{"formula": "α-cristobalite SiO2(101) with single silanols (one OH per surface Si) at 4.9 per nm²", "case": "reaction O-Hf(NEtMe)3* + MeNH2 → O-Hf(NHMe)(NEtMe)2* + HNEtMe (co-reactant's ligand exchange; following O-H* + Hf(NEtMe)4 → O-Hf(NEtMe)3* + HNEtMe; the grafted Hf is bonded to one O and one OH of the surface), 1.63 nm² cell", "xc": "rev-vdW-DF2//r²SCAN+rVV10", "remark": "r2SCAN+rVV10 missed its lab check on barriers; a barrierless path may exist; a lower path may exist; other bonds change too", "reverse activation barrier measured from the adsorbed final state [eV]": 0.96}
{"formula": "alpha-N4Si3", "case": "B_N defect, on the 2a site with 3 Si neighbours at a mean 1.73 Å", "xc": "r²SCAN with HSE06 band edges", "remark": "a charge may not be stable; the carriers may be the host's own", "max. stable charge state q [e]": 2}
{"formula": "dissociation of adsorbed RhH(PF3)4 into adsorbed Rh(PF3)4 and an adsorbed H atom on Si-terminated MnP-type RhSi(011) (axes b < a < c)", "xc": "rev-vdW-DF2", "length of the breaking Rh-H bond in the transition state [angstrom]": 2.00, "ν‡ (magnitude of the imaginary frequency, fixed slab) [cm-1]": 340, "net QTAIM charge on the adsorbate in the transition state [e]": -0.40, "E_ZPE(TS) − E_ZPE(IS) [eV]": -0.08}
{"formula": "Ta(NtBu)(NEt2)3 adsorbed on fluorinated monoclinic HfO2(-111), with 18.3 F per nm²", "case": "coverage 0.57 per nm², intact", "xc": "r²SCAN+rVV10", "remark": "the surface is metastable, as it has a lower form; a bond of the surface opens", "deformation energy of the substrate [eV]": 2.60, "adsorbate deformation energy [eV]": 1.45, "interaction energy between the distorted adsorbate and distorted surface [eV]": -5.74, "non-local dispersion part of the adsorption energy [eV]": -0.83}
{"formula": "gaseous MoCl3Br2", "case": "name: dibromotrichloromolybdenum", "xc": "ωB97X-D3(BJ)", "zero-point energy correction [eV]": 0.169, "lowest harmonic frequency [cm-1]": 20, "max. harmonic vib. freq. [cm-1]": 472}
{"formula": "cubic InSb", "sg": "F-43m", "case": "cleavage along the (110) plane, cut between atomic planes 2.32 Å apart, with In and Sb outermost on both sides", "xc": "r2SCAN", "unrelaxed separation energy at an opening displacement of 1.05 Å [J m⁻²]": 0.805, "unrelaxed separation energy at an opening displacement of 1.4 Å [J m⁻²]": 1.068, "unrelaxed separation energy at an opening displacement of 1.9 Å [J m⁻²]": 1.315, "unrelaxed separation energy at an opening displacement of 2.6 Å [J m⁻²]": 1.501, "unrelaxed separation energy at an opening displacement of 3.6 Å [J m⁻²]": 1.556, "decohesion energy for complete rigid separation [J m⁻²]": 1.571}
{"formula": "Ni(iPr-amd)2 adsorbed on Al/Ni-terminated NiAl(110) precovered with 7.3 CH3 per nm²", "case": "1.64 nm² cell, iPr-amd: N,N'-diisopropylacetamidinate", "xc": "RPBE//rev-vdW-DF2", "remark": "the same calculation in rev-vdW-DF2 missed its lab check on clean surfaces; it binds differently on the clean surface", "adsorption energy difference from the bare surface (positive if weaker) [eV]": -0.08}
{"formula": "W(110), with half a layer of O in threefold hollows (2×1)", "case": "band of the antisymmetric W-O stretch of O bonded to three W (the higher in wavenumber of 2 such; 8 modes per cell), 1.1 nm² cell", "xc": "rev-vdW-DF2", "average interatomic distance in the bonds that stretch [angstrom]": 2.065}